reaction Co(acac)3* → Co(acac)2* + acac* on Co/Si-terminated CoSi2(110), acac: acetylacetonate by r2SCAN+rVV10//rev-vdW-DF2 (remark: the same calculation in rev-vdW-DF2 missed its lab check; DFT didn't follow the whole path) => barrier height from the adsorbed reactant to the transition state 0.64 eV, apparent activation barrier, referenced to the gas-phase reactant -1.89 eV
reaction Cu(dmap)2* → Cu(CH3N(CH3)CH2CH(CH2)O)(dmap)* + H* on Al-terminated θ-CuAl2(001), dmap: 1-dimethylamino-2-propoxide by optB88-vdW//rev-vdW-DF2 (remark: the same calculation in rev-vdW-DF2 missed its lab check; a bond is so stretched that an adsorbate may be little more than its pieces) => barrier height from the adsorbed reactant to the transition state 1.85 eV
the reaction CH2CHCCH* → CHCHCCH* + H* on Mo/Si-terminated tetragonal MoSi2(110) by rev-vdW-DF2 (remark: this method missed its lab check) => barrier height from the adsorbed reactant to the transition state 0.62 eV, apparent activation barrier, referenced to the gas-phase reactant -2.80 eV
the reaction (CH3)2NNH2* → N(CH3)2* + NH2* on Rh(111) precovered with 3.0 CH2CHCH2 per nm², 1.01 nm² cell by RPBE//rev-vdW-DF2 (remark: the reactant is unbound in this method, so this means little) => barrier height from the adsorbed reactant to the transition state 0.52 eV
the reaction N2O* → N2* + O* on Ru(0001) precovered with 1.3 hfac per nm², 1.59 nm² cell, hfac: hexafluoroacetylacetonate by optB88-vdW//rev-vdW-DF2 (remark: the same calculation in rev-vdW-DF2 missed its lab check on clean surfaces' barriers) => barrier height from the adsorbed reactant to the transition state 0.08 eV, reverse activation barrier from the separately adsorbed products 3.21 eV, apparent activation barrier, referenced to the gas-phase reactant -1.10 eV
reaction Ti(CH3CH(CH3)O)* → Ti(CH3CH(CH2)O)* + H* on Si/Ti-terminated C54-TiSi2(131) (axes a < b < c) by rev-vdW-DF2 (remark: this method missed its lab check; the barrier may be too low, as DFT didn't follow the whole path) => barrier height from the adsorbed reactant to the transition state 0.60 eV
reaction Ru(Me-amd)2(CO)2* → Ru(CH3NC(CH3)NCH2)(Me-amd)(CO)2* + H* on Al-terminated RuAl(100) precovered with 1.9 Me-amd per nm², 1.61 nm² cell, Me-amd: N,N'-dimethylacetamidinate by rev-vdW-DF2 (remark: this method missed its lab check on clean surfaces' barriers) => barrier height from the adsorbed reactant to the transition state 1.32 eV
Ta(CH₃)₃Cl₂* → Ta(CH₃)₂Cl₂* + CH₃* on Cl-precovered, Si-terminated TaSi₂(101̄2) (7.9 Cl/nm²), 1.53 nm² cell by rev-vdW-DF2 (remark: this method missed its lab check on clean surfaces' barriers; the surface itself rearranges; the layer rearranges into a lower form than its reference; counts from the reactant's rearranged layer; the top may be too high, as its layer is in a higher form than the reactant's; may include a further rebuilding of the surface; DFT didn't follow the whole path) => barrier height from the adsorbed reactant to the transition state 0.91 eV
reaction Mo((CH3)3CN)2(N(CH3)2)2* → Mo((CH3)3CN)2(CH3NCH2)(N(CH3)2)* + H* on Si-terminated Mo3Si(110) by r2SCAN+rVV10//rev-vdW-DF2 (remark: the same calculation in rev-vdW-DF2 missed its lab check) => barrier height from the adsorbed reactant to the transition state 1.04 eV
the reaction AlCl2I* → AlClI* + Cl* on Al-terminated D023-ZrAl3(110) by RPBE//rev-vdW-DF2 => barrier height from the adsorbed reactant to the transition state 0.08 eV, apparent activation barrier, referenced to the gas-phase reactant -1.36 eV
surface reaction CoCl₂* → CoCl* + Cl* on CoSi (100), Co/Si-terminated, carrying 8.5 Cl per nm² beforehand, 1.17 nm² cell by RPBE//rev-vdW-DF2 (remark: the surface itself rearranges; the layer rearranges into a higher form than its reference, and a lower one may exist; an adsorbed state may be short-lived; the barrier may be too high, as the path starts above the reactants' lowest state; only an estimate, as no saddle converged; the reactant is unbound in this method, so this means little) => barrier height from the adsorbed reactant to the transition state 1.32 eV
loss of one H atom from adsorbed CH₂CHC to the Si/Ti-terminated Ti₅Si₃(0001) surface, leaving CHCHC* and H* by rev-vdW-DF2 (remark: this method missed its lab check; the program warned about an electronic state) => barrier height from the adsorbed reactant to the transition state 0.74 eV
the reaction MoHCp(CO)3* → MoHCp(CO)2* + CO* on Mo(110) precovered with 11.4 O per nm², 1.75 nm² cell by optB88-vdW//rev-vdW-DF2 (remark: the same calculation in rev-vdW-DF2 missed its lab check on clean surfaces' barriers; a bond is so stretched that an adsorbate may be little more than its pieces; it may split as it lands; the layer has a lower arrangement that the search missed) => barrier height from the adsorbed reactant to the transition state 0.49 eV
reaction TaCp2(NH)* → TaCp(NH)* + (Cp)* on N-terminated ε-TaN(10-11) by optB88-vdW//rev-vdW-DF2 (remark: the same calculation in rev-vdW-DF2 missed its lab check; the barrier may be far too high, as the path may not begin at the reactant's lowest pose; an earlier saddle may be higher) => barrier height from the adsorbed reactant to the transition state 0.57 eV
cleavage of adsorbed cyclo[CH(SiCl₃)CHCHCHCH] into adsorbed cyclopentadienyl and adsorbed SiCl₃ on the Si-terminated Mo₅Si₃(110) surface by RPBE//rev-vdW-DF2 => barrier height from the adsorbed reactant to the transition state 2.27 eV, apparent activation barrier, referenced to the gas-phase reactant 1.98 eV
reaction Pt(CH3)(Cp)* → Pt(CH3)* + (Cp)* on Pt(111) by r2SCAN+rVV10//rev-vdW-DF2 (remark: the same calculation in rev-vdW-DF2 missed its lab check; an adsorbate's ring lies on the surface, and has nearly left its metal; the saddle has no imaginary mode on a rigid slab) => barrier height from the adsorbed reactant to the transition state 0.47 eV